Computed values

ZnCuRh4O8 (F-43m)
functional: PBEsol
remark: doubtful
ΔHf: -0.89 eV atom⁻¹

Hg2AsI (R3m), (11-20) surface, 9.0 Å film
functional: PBEsol
E_vac − E_CBM: 3.92 eV

BeCoNiGe (F-43m)
functional: PBEsol
bulk modulus B: 205 GPa

ordered Sn0.5Ge0.5Te (Pmn21), Bi replacing Sn, 25% Bi
functional: rVV10
density of states N(E) averaged over approximately EF ± 0.4 eV: 0.212 states/eV per atom

CoN (F-43m), (110) surface, 7.5 Å film
functional: PW91
density of states N(E) averaged over approximately EF ± 0.2 eV: 0.766 states/eV per atom

HfPtSi (Pnma), (010) surface, 7.7 Å film
functional: LDA
work function Φ: 4.81 eV

fergusonite yttrium orthoniobate (C2/c), (010) face, 5.5 Å film
functional: PBE
VBM depth below vacuum: 7.13 eV

indium(III) nitride, (10-10) face, 6.1 Å film
functional: r²SCAN
remark: doubtful: it includes the strain energy of another functional's geometry
surface formation energy: 1.36 J m-2

ordered ZnSe0.5Te0.5 (R3m), (11-20) face, 8.3 Å film
functional: PBEsol
VBM depth below vacuum: 5.40 eV

C16 Zr2Fe, (101) face, 8.3 Å film
functional: LDA
remark: doubtful: it includes the strain energy of another functional's geometry
surface formation energy: 2.13 J m-2

NbWS4 (P-6m2), Cl substituting for S (next to 3 W), 1 in 16
functional: r²SCAN+rVV10
density of states N(E) averaged over approximately EF ± 0.4 eV: 0.372 states/eV per atom

GeSiN2O (Cc), (010) face, 8.4 Å film
functional: PBE+D3(BJ)
E_vac − E_CBM: 4.24 eV

CuPt-ordered GaP0.5As0.5, Te replacing As, 1 in 7
functional: PBEsol
remark: doubtful
substitutional energy: 1.13 eV

ordered SnPtSe3.5S0.5, ultrathin sheet
functional: HSE06@PBE
remark: doubtful: the reference from which the result counts may be unsound
E_vac − E_CBM: 4.34 eV

PtPdSi2 (Pmc21), (010) face, 5.9 Å film
functional: LDA
calculated Eg: 0.00 eV

Mn3Al (Fm-3m)
functional: PBE
remark: not the ground state; doubtful: the run may have ended in a false, metastable or unconverged electronic or spin state
magnetization M: 0.71 μB per atom